DFT results

compound; space group; case; method; remark; result
Sc4AgZn2In intermetallic; R-3m; gallium on the zinc site (Ga_Zn), 1 in 8; DFT (PBEsol); -; substitution energy E_sub -0.54 eV
Sc2RuIr intermetallic; Fm-3m; (110) surface plane, 6.7 Å film; r2SCAN+SOC; -; DOS within ~0.2 eV of EF 0.942 states/eV per atom
GdFe2; Fd-3m; Mn substituting for Fe, 1 in 16; DFT (PBEsol); -; "lattice parameter a 7.118 angstrom; avg. dopant–NN distance (6 neighbors) 2.512 angstrom; relative change in mean atomic volume -0.083 %"
AlB2AsPSb; Cm; -; r2SCANh; -; volume per atom 17.4 Å³ per atom
Y3RhPd2In2Sn; Amm2; (010) surface, 13.2 Å film; DFT (r2SCAN); -; vacuum work function 3.55 eV
HfTa7C8; P2/m; neutral Hf-on-Ta antisite (site 1 of 5), 32-atom cell, from the pure elements; DFT (r2SCAN); -; formation enthalpy -0.97 eV
CoPt2Cu intermetallic; I4/mmm; (100) surface plane, 3.8 Å film; vdW-DF-C09; -; total magnetic moment per atom 0.70 μB per atom
Ge10Si5C; Pm; Al substituting for Ge (site 3 of 10), 1 in 20; DFT (r2SCAN); -; substitution energy E_sub -0.12 eV
TiAlTa2C4 (titanium aluminum tantalum carbide); P2/m; neutral titanium-on-aluminum antisite (Ti_Al), 32-atom cell, from the pure elements; r2SCAN-L; doubtful: it includes the strain energy of another functional's geometry; formation enthalpy -2.66 eV
MgCd5S6 (magnesium cadmium sulfide); P3m1; -; r2SCAN-L; -; "calculated maximum gap around the Fermi energy 1.623 eV; calculated electronic gap between occupied and empty levels 1.623 eV"
V4Pd; Fmmm; (010) surface, 6.4 Å film; PET-OMat-S (machine-learned potential); -; surface energy γ 2.28 J m⁻²
InTe; Fm-3m; Ru substituting for In, 1 in 16; AM05; -; DOS within ~0.4 eV of EF 0.410 states/eV per atom